Relaxed structures from a DFT study of these cases:
- O on N's site with added H near the interface of pseudomorphic Al0.25Ga0.75N on GaN(0001)
- O on N's site near the interface of pseudomorphic Al0.25Ga0.75N on GaN(0001)

They can include metastable forms and reference structures, such as a clean host or a free molecule. Learned potentials proposed many of the starting structures, and made any amorphous part.

A periodic cell (Al20Ga140N159O, net moment 1 μB), relaxed in r2SCAN:
320
Lattice="12.7344 0 0 0 11.0283 0 0 0 25.7721" pbc="T T T"
N -0.001 1.841 0.713
N 3.183 1.838 0.664
N 6.366 1.84 0.709
N 9.549 1.838 0.664
N 1.589 4.595 0.713
N 4.776 4.595 0.71
N 7.956 4.595 0.71
N 11.143 4.594 0.713
N -0.001 7.353 0.665
N 3.183 7.354 0.71
N 6.366 7.353 0.663
N 9.549 7.354 0.71
N 1.593 10.109 0.71
N 4.773 10.108 0.709
N 7.959 10.108 0.709
N 11.14 10.109 0.71
Ga 1.597 0.922 1.332
Ga 4.77 0.922 1.332
Ga 7.962 0.922 1.332
Ga 11.135 0.922 1.332
Ga -0.001 3.676 1.346
Ga 3.184 3.67 1.332
Ga 6.366 3.676 1.344
Ga 9.548 3.67 1.332
Ga 1.586 6.438 1.332
Ga 4.78 6.437 1.333
Ga 7.952 6.437 1.333
Ga 11.146 6.438 1.332
Ga -0.001 9.185 1.332
Ga 3.183 9.191 1.345
Ga 6.366 9.184 1.333
Ga 9.549 9.191 1.344
N 1.593 0.92 3.291
N 4.773 0.92 3.289
N 7.959 0.92 3.289
N 11.139 0.92 3.291
N 3.183 3.674 3.291
N 6.366 3.676 3.297
N 9.548 3.674 3.291
N 12.733 3.677 3.307
N 1.589 6.436 3.292
N 4.776 6.435 3.29
N 7.955 6.435 3.29
N 11.142 6.436 3.292
N 3.183 9.191 3.297
N 6.366 9.188 3.289
N 9.549 9.191 3.297
N 12.733 9.189 3.29
Ga -0.001 1.831 3.917
Ga 3.185 1.837 3.927
Ga 6.366 1.837 3.925
Ga 9.547 1.837 3.927
Ga 1.597 4.599 3.917
Ga 4.776 4.597 3.925
Ga 7.956 4.597 3.925
Ga 11.135 4.599 3.917
Ga -0.001 7.355 3.927
Ga 3.185 7.353 3.925
Ga 6.366 7.353 3.929
Ga 9.547 7.353 3.925
Ga 1.591 10.108 3.925
Ga 4.776 10.11 3.926
Ga 7.956 10.11 3.925
Ga 11.141 10.108 3.925
N -0.001 1.837 5.894
N 3.184 1.838 5.884
N 6.366 1.838 5.883
N 9.548 1.838 5.885
N 1.593 4.597 5.894
N 4.774 4.596 5.883
N 7.958 4.596 5.884
N 11.14 4.597 5.894
N -0.001 7.355 5.885
N 3.183 7.351 5.883
N 6.366 7.352 5.885
N 9.55 7.352 5.884
N 1.591 10.11 5.883
N 4.775 10.109 5.883
N 7.957 10.109 5.883
N 11.142 10.111 5.883
Ga -0.001 3.677 6.431
Ga 1.599 0.916 6.515
Ga 4.777 0.917 6.52
Ga 7.954 0.917 6.52
Ga 11.133 0.916 6.515
Ga 3.191 3.672 6.515
Ga 6.366 3.675 6.518
Ga 9.541 3.672 6.515
Ga 1.591 6.443 6.515
Ga 4.776 6.434 6.52
Ga 7.957 6.434 6.52
Ga 11.141 6.443 6.515
Ga -0.001 9.194 6.519
Ga 3.185 9.191 6.517
Ga 6.366 9.19 6.52
Ga 9.547 9.192 6.518
N 1.591 0.929 8.473
N 4.774 0.918 8.476
N 7.958 0.919 8.476
N 11.141 0.929 8.473
N 3.175 3.672 8.474
N 6.366 3.673 8.477
N 9.557 3.671 8.473
O 12.733 3.677 8.477
N 1.583 6.43 8.474
N 4.772 6.432 8.476
N 7.96 6.431 8.476
N 11.15 6.431 8.474
N -0.001 9.193 8.476
N 3.182 9.192 8.477
N 6.366 9.19 8.476
N 9.55 9.192 8.477
Ga -0.001 1.766 9.139
Ga 3.19 1.834 9.121
Ga 6.366 1.834 9.118
Ga 9.542 1.834 9.121
Ga 1.654 4.632 9.139
Ga 4.781 4.597 9.117
Ga 7.951 4.597 9.117
Ga 11.077 4.633 9.139
Ga -0.001 7.361 9.121
Ga 3.189 7.358 9.117
Ga 6.366 7.353 9.114
Ga 9.543 7.357 9.117
Ga 1.593 10.104 9.118
Ga 4.778 10.109 9.117
Ga 7.954 10.109 9.117
Ga 11.139 10.104 9.118
N -0.001 1.842 11.067
N 3.183 1.838 11.069
N 6.366 1.835 11.073
N 9.549 1.838 11.069
N 1.588 4.594 11.066
N 4.77 4.596 11.071
N 7.961 4.596 11.071
N 11.144 4.594 11.067
N 3.181 7.349 11.071
N 9.552 7.349 11.071
N -0.001 7.355 11.069
N 6.366 7.351 11.067
N 1.588 10.114 11.072
N 4.777 10.11 11.072
N 7.955 10.11 11.072
N 11.144 10.114 11.072
Ga 1.599 0.919 11.72
Ga 4.775 0.917 11.716
Ga 7.956 0.918 11.716
Ga 11.133 0.919 11.72
Ga 3.188 3.671 11.72
Ga 6.365 3.675 11.703
Ga 9.543 3.671 11.719
Ga 12.733 3.677 11.71
Ga 1.588 6.441 11.72
Ga 4.777 6.435 11.714
Ga 7.956 6.434 11.714
Ga 11.144 6.442 11.72
Ga -0.001 9.193 11.717
Ga 3.184 9.191 11.704
Ga 6.366 9.187 11.714
Ga 9.548 9.191 11.704
N 6.366 3.676 13.649
N 12.733 3.676 13.647
N 3.182 9.19 13.649
N 9.55 9.19 13.649
N 1.621 0.938 13.674
N 4.743 0.937 13.674
N 7.989 0.937 13.673
N 11.111 0.938 13.674
N 3.181 3.641 13.673
N 9.55 3.641 13.673
N 1.559 6.45 13.673
N 4.805 6.452 13.672
N 7.927 6.451 13.672
N 11.173 6.45 13.673
N 6.366 9.154 13.673
N 12.733 9.155 13.674
Al 3.183 1.838 14.28
Ga 6.366 1.839 14.292
Al 9.548 1.838 14.28
Ga 12.733 1.838 14.295
Ga 1.591 4.596 14.294
Ga 4.775 4.596 14.292
Ga 7.956 4.596 14.292
Ga 11.141 4.596 14.294
Ga 3.184 7.353 14.292
Al 6.366 7.353 14.278
Ga 9.548 7.353 14.292
Al 12.733 7.353 14.28
Ga 1.591 10.108 14.293
Ga 4.774 10.109 14.291
Ga 7.958 10.109 14.291
Ga 11.14 10.108 14.293
N 3.182 1.839 16.171
N 9.55 1.839 16.171
N -0.001 1.875 16.247
N 6.366 1.874 16.246
N 1.559 4.577 16.247
N 4.805 4.577 16.246
N 7.927 4.577 16.246
N 11.173 4.577 16.247
N -0.001 7.353 16.171
N 3.182 7.388 16.246
N 6.366 7.352 16.17
N 9.55 7.388 16.246
N 1.622 10.092 16.247
N 4.743 10.091 16.246
N 7.989 10.092 16.246
N 11.11 10.092 16.247
Al 6.366 3.676 16.847
Al 12.733 3.676 16.849
Al 3.183 9.191 16.847
Al 9.549 9.191 16.847
Ga 1.597 0.923 16.852
Ga 4.768 0.923 16.851
Ga 7.964 0.923 16.851
Ga 11.135 0.923 16.852
Ga 3.183 3.669 16.852
Ga 9.549 3.669 16.852
Ga 1.584 6.437 16.852
Ga 4.781 6.437 16.851
Ga 7.951 6.437 16.851
Ga 11.147 6.438 16.852
Ga 6.366 9.183 16.851
Ga 12.733 9.184 16.852
N 6.366 3.676 18.737
N 12.733 3.676 18.738
N 3.182 9.191 18.737
N 9.549 9.191 18.737
N 1.623 0.939 18.807
N 4.741 0.938 18.807
N 7.991 0.939 18.806
N 11.108 0.939 18.807
N 3.182 3.638 18.807
N 9.55 3.638 18.807
N 1.557 6.452 18.807
N 4.807 6.453 18.806
N 7.925 6.452 18.806
N 11.175 6.453 18.807
N 6.366 9.152 18.806
N 12.733 9.152 18.807
Ga -0.001 1.845 19.412
Al 3.183 1.838 19.411
Ga 6.366 1.845 19.411
Al 9.55 1.838 19.411
Ga 1.585 4.592 19.412
Ga 4.78 4.592 19.412
Ga 7.952 4.592 19.412
Ga 11.147 4.592 19.412
Al -0.001 7.352 19.411
Ga 3.183 7.359 19.412
Al 6.366 7.353 19.41
Ga 9.55 7.359 19.412
Ga 1.596 10.106 19.412
Ga 4.769 10.106 19.411
Ga 7.963 10.106 19.411
Ga 11.135 10.106 19.412
N 3.182 1.839 21.298
N 9.55 1.839 21.298
N -0.001 7.352 21.299
N 6.366 7.352 21.298
N -0.001 1.877 21.369
N 6.366 1.876 21.368
N 1.558 4.576 21.369
N 4.807 4.577 21.368
N 7.925 4.576 21.368
N 11.174 4.577 21.369
N 3.182 7.391 21.368
N 9.55 7.391 21.368
N 1.623 10.091 21.368
N 4.741 10.09 21.368
N 7.991 10.091 21.368
N 11.108 10.091 21.368
Ga 1.597 0.923 21.972
Ga 4.768 0.923 21.971
Ga 7.964 0.923 21.971
Ga 11.135 0.923 21.972
Ga 3.182 3.669 21.972
Al 6.366 3.676 21.972
Ga 9.549 3.669 21.972
Al 12.733 3.676 21.973
Ga 1.584 6.437 21.972
Ga 4.781 6.437 21.971
Ga 7.951 6.437 21.971
Ga 11.148 6.437 21.972
Ga -0.001 9.183 21.972
Al 3.182 9.191 21.972
Ga 6.366 9.183 21.971
Al 9.549 9.191 21.972
N 1.625 0.94 23.928
N 4.739 0.939 23.927
N 7.993 0.94 23.927
N 11.107 0.94 23.928
N 3.182 3.636 23.928
N 9.55 3.636 23.928
N 6.366 3.676 23.864
N 12.733 3.676 23.866
N 1.556 6.453 23.928
N 4.809 6.454 23.927
N 7.923 6.454 23.927
N 11.176 6.454 23.928
N 3.182 9.191 23.864
N 6.366 9.15 23.927
N 9.549 9.191 23.864
N 12.733 9.15 23.928
Ga -0.001 1.843 24.53
Al 3.183 1.838 24.538
Ga 6.366 1.843 24.529
Al 9.549 1.838 24.538
Ga 1.587 4.593 24.53
Ga 4.778 4.594 24.529
Ga 7.954 4.593 24.529
Ga 11.145 4.593 24.53
Al -0.001 7.353 24.538
Ga 3.183 7.357 24.529
Al 6.366 7.353 24.537
Ga 9.549 7.357 24.529
Ga 1.595 10.107 24.529
Ga 4.771 10.107 24.529
Ga 7.961 10.107 24.529
Ga 11.137 10.107 24.529

A periodic cell (Al20Ga140N159O, charge +1), relaxed in r2SCAN:
320
Lattice="12.7344 0 0 0 11.0283 0 0 0 25.7721" pbc="T T T"
N -0.001 1.841 0.717
N 3.182 1.839 0.669
N 6.366 1.84 0.712
N 9.55 1.839 0.669
N 1.589 4.594 0.717
N 4.776 4.594 0.713
N 7.956 4.594 0.713
N 11.144 4.594 0.717
N -0.001 7.352 0.67
N 3.182 7.354 0.714
N 6.366 7.352 0.667
N 9.55 7.354 0.714
N 1.593 10.109 0.714
N 4.773 10.108 0.712
N 7.959 10.108 0.712
N 11.14 10.109 0.714
Ga 1.596 0.922 1.332
Ga 4.77 0.921 1.331
Ga 7.962 0.921 1.331
Ga 11.135 0.922 1.331
Ga 3.184 3.671 1.332
Ga 6.366 3.676 1.343
Ga 9.548 3.671 1.332
Ga 12.733 3.676 1.345
Ga 1.586 6.437 1.332
Ga 4.78 6.437 1.332
Ga 7.952 6.437 1.332
Ga 11.146 6.438 1.332
Ga -0.001 9.185 1.331
Ga 3.183 9.191 1.343
Ga 6.366 9.184 1.331
Ga 9.549 9.191 1.343
N 1.592 0.92 3.296
N 4.772 0.92 3.292
N 7.959 0.92 3.292
N 11.139 0.92 3.296
N 3.183 3.675 3.296
N 6.366 3.676 3.3
N 9.549 3.674 3.296
N 12.733 3.677 3.312
N 1.589 6.435 3.296
N 4.776 6.435 3.292
N 7.955 6.435 3.293
N 11.143 6.435 3.296
N 3.183 9.191 3.3
N 6.366 9.188 3.291
N 9.549 9.191 3.3
N 12.733 9.189 3.293
Ga -0.001 1.831 3.916
Ga 3.186 1.837 3.925
Ga 6.366 1.837 3.923
Ga 9.546 1.837 3.925
Ga 1.597 4.599 3.916
Ga 4.776 4.597 3.923
Ga 7.956 4.597 3.923
Ga 11.135 4.599 3.916
Ga -0.001 7.355 3.925
Ga 3.185 7.353 3.923
Ga 6.366 7.353 3.927
Ga 9.546 7.353 3.923
Ga 1.591 10.108 3.923
Ga 4.776 10.11 3.923
Ga 7.956 10.11 3.923
Ga 11.141 10.108 3.922
N -0.001 1.838 5.899
N 3.184 1.838 5.885
N 6.366 1.838 5.883
N 9.548 1.838 5.885
N 1.591 4.596 5.899
N 4.773 4.596 5.884
N 7.959 4.596 5.884
N 11.141 4.596 5.899
N -0.001 7.355 5.886
N 3.182 7.352 5.884
N 6.366 7.352 5.885
N 9.55 7.352 5.884
N 1.59 10.111 5.884
N 4.775 10.109 5.883
N 7.957 10.109 5.883
N 11.142 10.111 5.884
Ga 12.733 3.677 6.424
Ga 1.6 0.915 6.512
Ga 4.778 0.916 6.516
Ga 7.954 0.916 6.516
Ga 11.132 0.915 6.512
Ga 3.192 3.672 6.512
Ga 6.366 3.674 6.514
Ga 9.54 3.672 6.512
Ga 1.592 6.444 6.512
Ga 4.776 6.434 6.517
Ga 7.957 6.434 6.517
Ga 11.141 6.444 6.512
Ga -0.001 9.195 6.516
Ga 3.185 9.192 6.514
Ga 6.366 9.19 6.517
Ga 9.547 9.192 6.514
N 1.59 0.932 8.471
N 4.773 0.918 8.473
N 7.959 0.918 8.473
N 11.142 0.932 8.471
N 3.173 3.671 8.471
N 6.366 3.673 8.474
N 9.559 3.671 8.471
O 12.733 3.677 8.477
N 1.581 6.429 8.471
N 4.771 6.432 8.474
N 7.961 6.432 8.474
N 11.152 6.429 8.471
N -0.001 9.195 8.474
N 3.18 9.192 8.474
N 6.366 9.19 8.473
N 9.552 9.192 8.474
Ga 3.192 1.833 9.119
Ga 6.366 1.833 9.115
Ga 9.54 1.833 9.119
Ga 12.732 1.761 9.138
Ga 1.659 4.635 9.138
Ga 4.782 4.598 9.115
Ga 7.95 4.598 9.115
Ga 11.073 4.636 9.138
Ga -0.001 7.363 9.119
Ga 3.189 7.358 9.115
Ga 6.366 7.353 9.112
Ga 9.543 7.358 9.115
Ga 1.593 10.105 9.116
Ga 4.778 10.109 9.115
Ga 7.954 10.109 9.115
Ga 11.139 10.105 9.116
N -0.001 1.844 11.059
N 3.183 1.839 11.064
N 6.366 1.835 11.068
N 9.549 1.839 11.064
N 1.586 4.594 11.059
N 4.77 4.596 11.066
N 7.962 4.596 11.066
N 11.146 4.594 11.059
N 3.18 7.349 11.066
N 9.552 7.349 11.066
N -0.001 7.355 11.064
N 6.366 7.351 11.062
N 1.587 10.115 11.066
N 4.776 10.11 11.067
N 7.956 10.11 11.067
N 11.145 10.115 11.066
Ga 1.599 0.919 11.718
Ga 4.776 0.917 11.715
Ga 7.956 0.917 11.714
Ga 11.133 0.919 11.718
Ga 3.188 3.67 11.718
Ga 6.366 3.675 11.702
Ga 9.543 3.671 11.717
Ga 12.733 3.677 11.71
Ga 1.588 6.442 11.717
Ga 4.777 6.435 11.713
Ga 7.955 6.435 11.713
Ga 11.144 6.442 11.717
Ga -0.001 9.193 11.716
Ga 3.184 9.192 11.702
Ga 6.366 9.188 11.712
Ga 9.548 9.192 11.702
N 6.366 3.677 13.643
N 12.733 3.677 13.642
N 3.181 9.191 13.643
N 9.55 9.191 13.643
N 1.62 0.939 13.667
N 4.743 0.938 13.668
N 7.989 0.938 13.668
N 11.112 0.939 13.667
N 3.18 3.642 13.667
N 9.551 3.642 13.666
N 1.559 6.45 13.666
N 11.173 6.45 13.666
N 4.805 6.452 13.666
N 7.927 6.452 13.666
N 6.366 9.155 13.667
N 12.733 9.155 13.668
Ga -0.001 1.839 14.295
Al 3.183 1.838 14.278
Ga 6.366 1.839 14.291
Al 9.549 1.838 14.278
Ga 1.591 4.596 14.295
Ga 4.776 4.597 14.291
Ga 7.956 4.596 14.291
Ga 11.141 4.596 14.294
Al -0.001 7.353 14.278
Ga 3.184 7.354 14.291
Al 6.366 7.353 14.276
Ga 9.548 7.354 14.291
Ga 1.591 10.109 14.292
Ga 4.774 10.109 14.291
Ga 7.958 10.109 14.291
Ga 11.141 10.109 14.292
N 3.182 1.839 16.167
N 9.55 1.839 16.167
N -0.001 1.875 16.243
N 6.366 1.874 16.242
N 1.559 4.578 16.243
N 4.805 4.578 16.242
N 7.927 4.577 16.242
N 11.173 4.578 16.243
N -0.001 7.353 16.167
N 3.182 7.388 16.242
N 6.366 7.352 16.167
N 9.55 7.388 16.242
N 1.621 10.093 16.242
N 4.743 10.092 16.242
N 7.989 10.092 16.242
N 11.111 10.092 16.242
Al 6.366 3.676 16.847
Al 12.733 3.677 16.85
Al 3.182 9.191 16.847
Al 9.549 9.191 16.847
Ga 1.597 0.923 16.853
Ga 4.768 0.923 16.852
Ga 7.964 0.923 16.852
Ga 11.135 0.923 16.853
Ga 3.183 3.669 16.853
Ga 9.549 3.669 16.853
Ga 1.584 6.438 16.853
Ga 4.781 6.437 16.852
Ga 7.951 6.437 16.852
Ga 11.148 6.438 16.853
Ga 6.366 9.183 16.851
Ga 12.733 9.184 16.852
N 6.366 3.677 18.736
N 12.733 3.677 18.738
N 3.182 9.191 18.736
N 9.55 9.191 18.736
N 1.623 0.939 18.806
N 4.741 0.939 18.805
N 7.991 0.939 18.805
N 11.108 0.939 18.806
N 3.182 3.639 18.806
N 9.55 3.639 18.806
N 1.557 6.452 18.806
N 4.807 6.453 18.805
N 7.925 6.453 18.805
N 11.174 6.453 18.806
N 6.366 9.153 18.805
N 12.733 9.152 18.806
Ga -0.001 1.845 19.414
Al 3.183 1.839 19.412
Ga 6.366 1.845 19.412
Al 9.55 1.839 19.412
Ga 1.585 4.592 19.414
Ga 4.78 4.592 19.413
Ga 7.952 4.592 19.413
Ga 11.147 4.592 19.414
Al -0.001 7.353 19.412
Ga 3.183 7.359 19.413
Al 6.366 7.353 19.41
Ga 9.55 7.359 19.413
Ga 1.596 10.106 19.413
Ga 4.768 10.106 19.412
Ga 7.963 10.106 19.412
Ga 11.135 10.106 19.413
N 3.182 1.839 21.3
N 9.55 1.839 21.3
N -0.001 7.353 21.3
N 6.366 7.352 21.299
N -0.001 1.877 21.37
N 6.366 1.876 21.369
N 1.558 4.576 21.37
N 4.807 4.577 21.369
N 7.925 4.576 21.369
N 11.174 4.577 21.37
N 3.182 7.39 21.369
N 9.55 7.39 21.369
N 1.623 10.091 21.369
N 4.741 10.091 21.369
N 7.991 10.091 21.369
N 11.109 10.091 21.37
Ga 1.597 0.923 21.973
Ga 4.768 0.923 21.972
Ga 7.964 0.923 21.972
Ga 11.135 0.923 21.973
Ga 3.182 3.669 21.973
Al 6.366 3.676 21.973
Ga 9.55 3.669 21.973
Al 12.733 3.676 21.975
Ga 1.584 6.437 21.973
Ga 4.781 6.437 21.972
Ga 7.951 6.437 21.972
Ga 11.148 6.437 21.973
Ga -0.001 9.183 21.973
Al 3.182 9.191 21.973
Ga 6.366 9.183 21.972
Al 9.549 9.191 21.973
N 1.625 0.94 23.931
N 4.739 0.939 23.93
N 7.993 0.94 23.93
N 11.107 0.94 23.931
N 3.182 3.636 23.931
N 9.55 3.636 23.931
N 6.366 3.676 23.867
N 12.733 3.676 23.869
N 1.556 6.453 23.932
N 4.809 6.454 23.93
N 7.923 6.453 23.93
N 11.176 6.453 23.932
N 3.182 9.19 23.867
N 6.366 9.15 23.929
N 9.55 9.19 23.867
N 12.733 9.15 23.931
Ga -0.001 1.843 24.531
Al 3.183 1.838 24.539
Ga 6.366 1.843 24.528
Al 9.549 1.838 24.539
Ga 1.587 4.593 24.531
Ga 4.778 4.594 24.529
Ga 7.954 4.593 24.529
Ga 11.145 4.593 24.53
Al -0.001 7.352 24.539
Ga 3.183 7.357 24.529
Al 6.366 7.353 24.538
Ga 9.549 7.357 24.529
Ga 1.594 10.107 24.529
Ga 4.771 10.107 24.528
Ga 7.961 10.107 24.528
Ga 11.137 10.107 24.529

A periodic cell (Al20Ga140N159O, charge +1), relaxed in HSE06:
320
Lattice="12.7344 0 0 0 11.0283 0 0 0 25.7721" pbc="T T T"
N -0.001 1.841 0.718
N 3.182 1.839 0.67
N 6.366 1.841 0.712
N 9.55 1.839 0.67
N 1.588 4.594 0.718
N 4.776 4.594 0.714
N 7.956 4.594 0.714
N 11.144 4.594 0.718
N -0.001 7.352 0.671
N 3.182 7.355 0.714
N 6.366 7.352 0.668
N 9.55 7.355 0.714
N 1.593 10.109 0.714
N 4.772 10.108 0.712
N 7.96 10.108 0.712
N 11.139 10.109 0.714
Ga 1.596 0.921 1.33
Ga 4.77 0.921 1.329
Ga 7.961 0.921 1.329
Ga 11.136 0.921 1.33
Ga -0.001 3.676 1.346
Ga 3.184 3.671 1.33
Ga 6.366 3.676 1.343
Ga 9.548 3.671 1.33
Ga 1.587 6.437 1.33
Ga 4.779 6.436 1.33
Ga 7.952 6.437 1.33
Ga 11.145 6.437 1.33
Ga -0.001 9.186 1.33
Ga 3.183 9.191 1.343
Ga 6.366 9.185 1.33
Ga 9.549 9.191 1.343
N 1.592 0.92 3.296
N 4.773 0.92 3.292
N 7.959 0.92 3.292
N 11.139 0.92 3.296
N 3.183 3.675 3.296
N 6.366 3.676 3.3
N 9.549 3.674 3.296
N 12.733 3.677 3.313
N 1.589 6.435 3.296
N 4.776 6.435 3.293
N 7.955 6.434 3.293
N 11.143 6.435 3.296
N 3.183 9.191 3.3
N 6.366 9.188 3.291
N 9.549 9.191 3.3
N 12.733 9.189 3.293
Ga -0.001 1.831 3.915
Ga 3.186 1.837 3.924
Ga 6.366 1.837 3.922
Ga 9.546 1.837 3.925
Ga 1.598 4.599 3.915
Ga 4.776 4.597 3.922
Ga 7.956 4.597 3.922
Ga 11.134 4.599 3.915
Ga -0.001 7.355 3.925
Ga 3.185 7.353 3.922
Ga 6.366 7.353 3.926
Ga 9.546 7.353 3.922
Ga 1.591 10.108 3.922
Ga 4.777 10.11 3.922
Ga 7.955 10.11 3.922
Ga 11.141 10.108 3.922
N -0.001 1.838 5.899
N 3.184 1.838 5.886
N 6.366 1.838 5.883
N 9.549 1.838 5.886
N 1.591 4.596 5.899
N 4.773 4.596 5.885
N 7.959 4.596 5.885
N 11.141 4.596 5.899
N -0.001 7.354 5.887
N 3.182 7.351 5.885
N 6.366 7.352 5.886
N 9.55 7.352 5.885
N 1.59 10.111 5.885
N 4.775 10.109 5.884
N 7.957 10.109 5.883
N 11.142 10.111 5.885
Ga -0.001 3.677 6.422
Ga 1.6 0.915 6.511
Ga 4.778 0.916 6.516
Ga 7.954 0.916 6.516
Ga 11.132 0.915 6.512
Ga 3.192 3.672 6.512
Ga 6.366 3.674 6.514
Ga 9.54 3.672 6.512
Ga 1.592 6.444 6.512
Ga 4.776 6.434 6.516
Ga 7.957 6.434 6.517
Ga 11.14 6.444 6.512
Ga -0.001 9.194 6.516
Ga 3.185 9.191 6.514
Ga 6.366 9.19 6.517
Ga 9.547 9.192 6.514
N 1.59 0.931 8.472
N 4.773 0.918 8.474
N 7.959 0.918 8.474
N 11.142 0.932 8.473
N 3.172 3.671 8.473
N 6.366 3.673 8.475
N 9.559 3.671 8.472
O 12.733 3.677 8.478
N 1.581 6.428 8.473
N 4.771 6.431 8.475
N 7.961 6.431 8.475
N 11.151 6.429 8.473
N -0.001 9.194 8.475
N 3.18 9.192 8.475
N 6.366 9.189 8.474
N 9.552 9.192 8.475
Ga -0.001 1.76 9.139
Ga 3.192 1.833 9.119
Ga 6.366 1.833 9.116
Ga 9.54 1.833 9.119
Ga 1.659 4.635 9.138
Ga 4.782 4.597 9.114
Ga 7.95 4.597 9.115
Ga 11.071 4.636 9.139
Ga -0.001 7.363 9.119
Ga 3.189 7.358 9.115
Ga 6.366 7.353 9.112
Ga 9.543 7.358 9.115
Ga 1.593 10.105 9.116
Ga 4.778 10.109 9.115
Ga 7.954 10.109 9.115
Ga 11.139 10.105 9.116
N -0.001 1.844 11.061
N 3.182 1.839 11.065
N 6.366 1.835 11.069
N 9.55 1.838 11.066
N 1.586 4.593 11.06
N 4.769 4.596 11.067
N 7.962 4.596 11.067
N 11.146 4.593 11.061
N 3.18 7.348 11.067
N 9.553 7.348 11.067
N -0.001 7.354 11.065
N 6.366 7.351 11.063
N 1.587 10.114 11.068
N 4.776 10.11 11.069
N 7.956 10.11 11.069
N 11.145 10.114 11.068
Ga 1.6 0.919 11.719
Ga 4.775 0.917 11.715
Ga 7.956 0.918 11.715
Ga 11.133 0.919 11.719
Ga 3.188 3.67 11.719
Ga 6.365 3.675 11.702
Ga 9.543 3.67 11.718
Ga 12.733 3.677 11.712
Ga 1.588 6.442 11.719
Ga 4.777 6.435 11.713
Ga 7.955 6.435 11.713
Ga 11.144 6.442 11.719
Ga -0.001 9.192 11.716
Ga 3.183 9.191 11.702
Ga 6.366 9.187 11.713
Ga 9.548 9.191 11.702
N 6.366 3.677 13.645
N 12.733 3.677 13.645
N 3.181 9.191 13.645
N 9.55 9.191 13.645
N 1.619 0.938 13.669
N 4.743 0.937 13.67
N 7.988 0.937 13.669
N 11.113 0.938 13.669
N 3.18 3.643 13.668
N 9.551 3.643 13.668
N 1.56 6.449 13.668
N 11.172 6.449 13.668
N 4.803 6.451 13.668
N 7.928 6.45 13.668
N 6.366 9.156 13.669
N 12.733 9.156 13.669
Al 3.183 1.838 14.279
Ga 6.366 1.84 14.293
Al 9.549 1.838 14.279
Ga 12.733 1.84 14.297
Ga 1.589 4.595 14.297
Ga 4.777 4.596 14.293
Ga 7.955 4.595 14.293
Ga 11.142 4.595 14.297
Ga 3.184 7.355 14.293
Al 6.366 7.353 14.277
Ga 9.548 7.355 14.293
Al 12.733 7.353 14.279
Ga 1.592 10.108 14.294
Ga 4.773 10.108 14.292
Ga 7.959 10.108 14.292
Ga 11.139 10.108 14.294
N 3.182 1.839 16.169
N 9.55 1.839 16.169
N -0.001 1.874 16.246
N 6.366 1.873 16.244
N 1.56 4.578 16.245
N 4.804 4.578 16.244
N 7.928 4.578 16.244
N 11.172 4.578 16.245
N -0.001 7.353 16.169
N 3.182 7.387 16.244
N 6.366 7.352 16.169
N 9.55 7.387 16.244
N 1.621 10.093 16.244
N 4.744 10.092 16.244
N 7.988 10.092 16.244
N 11.111 10.093 16.245
Al 6.366 3.676 16.848
Al 3.182 9.191 16.848
Al 9.549 9.191 16.848
Ga 1.598 0.924 16.854
Ga 4.767 0.923 16.852
Ga 7.965 0.923 16.852
Ga 11.133 0.924 16.854
Ga 3.183 3.668 16.854
Ga 9.549 3.668 16.854
Al 12.733 3.677 16.851
Ga 1.583 6.438 16.854
Ga 4.782 6.438 16.852
Ga 7.95 6.438 16.852
Ga 11.149 6.439 16.854
Ga 6.366 9.182 16.852
Ga 12.733 9.182 16.853
N 6.366 3.677 18.738
N 12.733 3.676 18.74
N 3.182 9.191 18.738
N 9.55 9.191 18.738
N 1.623 0.938 18.808
N 4.742 0.938 18.807
N 7.99 0.938 18.806
N 11.109 0.938 18.808
N 3.182 3.639 18.807
N 9.55 3.639 18.807
N 1.558 6.452 18.808
N 4.806 6.452 18.806
N 7.926 6.452 18.806
N 11.174 6.452 18.808
N 6.366 9.153 18.806
N 12.733 9.153 18.807
Ga -0.001 1.846 19.415
Al 3.183 1.838 19.412
Ga 6.366 1.846 19.413
Al 9.55 1.838 19.412
Ga 1.584 4.591 19.414
Ga 4.781 4.592 19.413
Ga 7.951 4.592 19.413
Ga 11.148 4.592 19.414
Al -0.001 7.353 19.413
Ga 3.183 7.36 19.413
Al 6.366 7.353 19.411
Ga 9.55 7.361 19.413
Ga 1.597 10.106 19.413
Ga 4.767 10.106 19.413
Ga 7.965 10.106 19.412
Ga 11.134 10.105 19.413
N 3.182 1.839 21.301
N 9.55 1.839 21.302
N -0.001 7.352 21.302
N 6.366 7.352 21.3
N -0.001 1.876 21.372
N 6.366 1.876 21.37
N 1.558 4.577 21.372
N 4.806 4.577 21.37
N 7.926 4.577 21.37
N 11.174 4.577 21.371
N 3.182 7.39 21.37
N 9.55 7.39 21.37
N 1.623 10.091 21.371
N 4.742 10.091 21.37
N 7.99 10.091 21.37
N 11.109 10.091 21.371
Ga 1.598 0.924 21.973
Ga 4.767 0.924 21.972
Ga 7.965 0.924 21.972
Ga 11.134 0.924 21.973
Ga 3.182 3.668 21.973
Al 6.366 3.676 21.973
Ga 9.55 3.668 21.973
Al 12.733 3.676 21.975
Ga 1.583 6.438 21.973
Ga 4.782 6.438 21.972
Ga 7.95 6.438 21.972
Ga 11.149 6.438 21.973
Ga -0.001 9.182 21.973
Al 3.182 9.191 21.974
Ga 6.366 9.182 21.972
Al 9.549 9.191 21.974
N 1.624 0.939 23.932
N 4.74 0.939 23.93
N 7.992 0.939 23.93
N 11.107 0.939 23.932
N 3.182 3.637 23.932
N 9.55 3.637 23.932
N 6.366 3.677 23.868
N 12.733 3.676 23.871
N 1.556 6.453 23.932
N 4.808 6.453 23.93
N 7.924 6.453 23.93
N 11.176 6.453 23.932
N 3.182 9.191 23.868
N 6.366 9.151 23.93
N 9.55 9.191 23.868
N 12.733 9.151 23.932
Ga -0.001 1.843 24.53
Al 3.183 1.838 24.539
Ga 6.366 1.843 24.528
Al 9.549 1.838 24.539
Ga 1.586 4.593 24.53
Ga 4.779 4.593 24.529
Ga 7.953 4.593 24.529
Ga 11.146 4.593 24.53
Al -0.001 7.352 24.539
Ga 3.183 7.357 24.529
Al 6.366 7.353 24.538
Ga 9.549 7.357 24.528
Ga 1.595 10.107 24.529
Ga 4.77 10.107 24.528
Ga 7.962 10.107 24.528
Ga 11.137 10.107 24.529
